compound; symmetry; theory; net spin moment [μ_B/atom]
NbInPbS2; #160; r2SCAN; 0.00